Simulation summary

When Sc2Mg2S2Se3 (P-3m1, trigonal) is calculated with rVV10, the hole mass (harmonic mean over directions) is 0.662 m_e, the shear modulus (Hill average) is 9.03 GPa, the Young's modulus (Hill average) is 25.05 GPa, the elastic constant C11 is 66.60 GPa and the elastic constant C12 is 28.44 GPa. We ran LDA on ZnIn2HfO6 (R3) and found that its hole mass (harmonic mean over directions) is 1.497 m_e. When TiSrP2O8 (P-3, trigonal) is calculated with PBEsol, the hole mass (harmonic mean over directions) is 1.898 m_e, the shear modulus (Hill average) is 32.30 GPa, the Young's modulus (Hill average) is 78.09 GPa, the elastic constant C11 is 85.22 GPa and the elastic constant C12 is 2.19 GPa. When AuPS2 (Pm) is calculated with vdW-DF2 (remark: doubtful), the hole mass (harmonic mean over directions) is 1.056 m_e. We ran r²SCAN-L on TiSiC2 (R3m) and found that its hole mass (harmonic mean over directions) is 1.466 m_e. We ran LDA (VWN) on CsLi2P (R-3m) and found that its hole mass (harmonic mean over directions) is 0.429 m_e. We ran TASK on SnPb4S3Te2 (Imm2, orthorhombic) (remark: doubtful: the cells may differ in a second way, such as a distortion that only some of them made, so their differences needn't come from the stated change) and found that its hole mass (harmonic mean over directions) is 0.146 m_e. When ordered MgSe0.5Te0.5 (R-3m, rhombohedral) is calculated with MGGAC, the hole mass (harmonic mean over directions) is 0.407 m_e. We ran optB88-vdW on Hf3SSe5 (R3) and found that its hole mass (harmonic mean over directions) is 0.322 m_e. When Ba2Sb2O5 (P21/c, monoclinic) is calculated with HSE06 (remark: doubtful), the hole mass (harmonic mean over directions) is 1.405 m_e. When LaAs2O4Br (P4/mmm, tetragonal) is calculated with LDA, the hole mass (harmonic mean over directions) is 0.886 m_e. We ran PBEsol on TiCs2F4Cl2 (C2/m, monoclinic) (remark: doubtful) and found that its hole mass (harmonic mean over directions) is 3.842 m_e. We ran r²SCAN on AlMgPSe (R3m, rhombohedral) and found that its hole mass (harmonic mean over directions) is 0.408 m_e. When MgHgS2 (R3m) is calculated with WC, the hole mass (harmonic mean over directions) is 0.275 m_e. When GaYN2 (I-42d, tetragonal) is calculated with LDA, the hole mass (harmonic mean over directions) is 1.022 m_e. We ran SCAN on LuYLi2S4 (I-4m2, tetragonal) and found that its hole mass (harmonic mean over directions) is 0.588 m_e and its energy of mixing from LiLuS2 and LiYS2 in the I41/amd structure is 3.052 meV/atom.